According to GGA-PBE, a neutral Ti vacancy in TiMoAlC (P-6m2) (32-atom cell, from the pure elements) (remark: doubtful: it includes the strain energy of another functional's geometry) has a formation energy of 4.00 eV.
According to non-SCC DFTB+LJ (tight binding), the point defect B_C (site 2 of 2) in carbon (C) (R-3m, No. 166) (1 in 64) has a calculated energy of the lowest unoccupied state relative to the highest occupied state of 0.000 eV.
At the WC level, TaNb3O10 (P1, No. 1) shows a harmonic average of the effective mass of holes over crystal directions of 4.118 mₑ.
According to revPBE, the (11-20) surface of Tl3AsSe3 (R3m) (9.7 Å film) has a calculated band gap E_g of 1.18 eV. Measurements on bulk Tl3AsSe3 (R3m) find a band gap of 1.3 eV.
According to PET-OMat-S (machine-learned potential), the (100) surface of CrB-type CaSi (Cmcm) (6.7 Å film) has a surface formation energy of 0.91 J/m².
At the PBE+D3(BJ) level, a 2D sheet of zirconium monochloride (ZrCl) (R-3m, No. 166) (3 layers) shows a cleavage energy of 0.33 J/m².
At the GGA-PBE level, InGa5Al2P8 (I-4, No. 82) shows a calculated band gap E_g of 1.61 eV.
At the DFT-LDA level, TiSn4S10 (C2/m, No. 12) (remark: doubtful: the gap is so narrow that the bands may be inverted) shows a harmonic average of the effective mass of holes over crystal directions of 0.425 mₑ.
According to DFT-LDA, a sheet of BiSbTe3 (R3m) (1 layer) has an electron band mass of 0.09 mₑ.
At the MACE-MPA-0 (machine-learned potential) level, a neutral Te-on-S antisite (site 2 of 2) in Pb4S2SeTe (R3m) (32-atom cell, from the pure elements) shows a formation energy of 0.43 eV.
According to GGA-PBE, the (100) facet of TlGaSeTe (P4/mbm, No. 127) (4.2 Å film) has an electron affinity χ of 4.39 eV.
At the PBE+D3(BJ) level, Sb substituting for S (site 4 of 4) in WMoS4 (R3m) (1 in 16) (remark: doubtful: the moment doesn't fit the electron count, so bands are partly filled on this k-mesh) shows a cell spin magnetic moment of 0.782 μ_B and a highest spin moment of any atom of 0.109 μ_B.